crystal & symmetry & case & method & remark & result \\
\hline
TiSnO4 & Pbca & - & HSE06, on the structure from r2SCAN, of the electrons alone, at long wavelengths & - & HSE06 birefringence 0.024; refractive index from the HSE06 hybrid functional 2.160 \\
BaRuGe3 & I4mm & (101) surface & r²SCAN & - & specific surface energy 0.89 J m⁻² \\
InSbTe3 & R3m & - & r2SCAN+rVV10 & - & heat of formation -0.26 eV atom⁻¹ \\
TbRe4Ge2 & Cmmm & - & r²SCAN & - & heat of formation -0.33 eV atom⁻¹ \\
NaDy2TaO6 & R3 & - & HSE06 & 4f levels left out & calculated direct gap Eg^dir 5.66 eV \\
Mg4Ag3AuSb4 & I-4c2 & - & r2SCAN+rVV10 & - & heat of formation -0.28 eV atom⁻¹ \\
Sr7LaTa6V2O24 & R3 & (01-15) face & r²SCAN & - & specific surface energy 1.36 J m⁻² \\
α-SnS & - & - & HSE06 & - & assured electron density-of-states effective mass (HSE06) 0.42 m0; minimum direct CB1–CB2 splitting near the CBM (HSE06, up to 5 eV) 0.79 eV; HSE06 limited electron DOS mass 0.42 m0 \\
BaAu5 & P6/mmm & - & r²SCAN & - & ρ_calc 13.94 g cm⁻³; energy above the convex hull of competing phases -38 meV per atom; E_coh per atom 3.65 eV atom⁻¹; total density of states (TDOS) at EF 0.48 per eV per atom \\
PbGe2O6 & P321 & - & r²SCAN & - & modulus of rigidity 98 GPa; Young's modulus of elasticity 253 GPa \\
NiBeP & Pnma & - & r²SCAN & - & heat of formation -0.16 eV atom⁻¹ \\
Li3Mn3Sn2 & Pn-3m & (110) face & r²SCAN & - & specific surface energy 0.86 J m⁻² \\
Ag2BeGeO4 & I-4 & - & r2SCAN's bands fitted to HSE06's (with spin-orbit coupling) & - & HSE06+SOC band gap of the bands used 2.16 eV \\
Mg2As2Te2Se3 & P-3m1 & temperature: 600, bands: hse06, carriers: electrons, doping: 19 & phonons at Γ and the response to a field (r2SCAN+rVV10) & - & εs (AMSET input) 76.0; polar phonon effective energy ħω_eff 25 meV \\
BS & P63/mmc & - & HSE06+D3 & - & calculated direct gap Eg^dir 3.92 eV; ρ_calc 2.69 g cm⁻³; energy above the convex hull of competing phases 8 meV per atom \\
AuSbTe3 & R3m & - & r2SCAN+D4 & - & K0 63 GPa \\